## rhombohedral BiSbSnZn (R3m)
r2SCAN+rVV10 results
crystal density: 6.58 g cm⁻³
energy above the lowest-energy combination of other phases: 84 meV/atom
cohesive energy per atom: 2.58 eV atom⁻¹
density of states at the Fermi level: 0.15 per eV per atom

## orthorhombic beryllium silicon nitride (Pmc21)
GW (G₀W₀@r2SCAN) results
calculated band-gap energy: 7.25 eV